compound & space group & system & functional & Bader charge on Na [e] & μ(Na) [Bohr magnetons] & relaxation volume ΔV$_{rel}$ [Å³] & minimum Na-Al distance [angstrom] & minimum Na-Rh distance [angstrom] \\
\hline
AlRh & Pm$\bar{3}$m & sodium atom occupying a rhodium lattice site ($\mathrm{Na_{Rh}}$) & DFT-r2SCAN & 0.72 & 0 & 6.2 & 2.64 & 2.99 \\